## Ga4AuSr2Ge3 in P-4m2, no. 115, mercury dopant on a gold site, 1 out of 4
PET-OMAD-S (machine-learned potential) results
substitutional energy: 0.62 eV